Simulation summary

crystal  symmetry  system  method  remark  substitution energy [eV]
B4HfTi2  Immm  zirconium-for-titanium substitution (ZrTi), 1-in-10 replacement  MS0  doubtful: it includes the strain energy of another functional's geometry  0.6
AgO2Rb  C2/c  phosphorus-for-oxygen substitution (PO), 1-in-16 replacement  PBEsol  -  2.6
ordered GaP0.5Sb0.5  P3m1  sulfur-for-antimony substitution (SSb) (site 2 of 2), 1-in-8 replacement  r²SCAN  doubtful  -0.4
Ga2SnTi5  Fmmm  antimony-for-tin substitution (SbSn), 1-in-4 replacement  LDA  doubtful: it includes the strain energy of another functional's geometry  -0.7